Calculated properties

DFT-PBEsol predicts that Si replacing Al in Ag4Zn2Al (space group No. 65) (1 out of 4) (remark: doubtful) has an energy of substitution of 0.6 eV.
PET-OMat-S (machine-learned potential) gives Mn replacing Si in orthorhombic MgSiN2 (space group No. 33) (1 out of 8) an energy of substitution of 3.8 eV.
PET-MAD-S 1.6 (machine-learned potential) gives P replacing B in Mn2B (space group No. 140) (1 out of 8) an energy of substitution of 0.5 eV.
r2SCAN+D3(BJ) predicts that Mg replacing Ti in 1T-TiSe2 (1 out of 9) has an energy of substitution of 2.1 eV.
r2SCAN-L gives Rh substituting for In in delafossite CuInO2 (space group R-3m) (1 in 7) (remark: doubtful: it includes the strain energy of another functional's geometry) an energy of substitution of 2.0 eV.
hybrid DFT (HSE06) gives Ta replacing W in Ba2La2ZnW2O12 (space group No. 148) (1 out of 4) (remark: doubtful: it includes the strain energy of another functional's geometry) an energy of substitution of 0.3 eV.
WC gives Re replacing Pd in L12 FePd3 (1 out of 24) (remark: doubtful: it includes the strain energy of another functional's geometry) an energy of substitution of 1.1 eV.
hybrid DFT (HSE06) gives Cd replacing Sn (site 5 of 5) in Y2Rh3Sn5 (space group No. 4) (1 out of 20) an energy of substitution of 1.2 eV.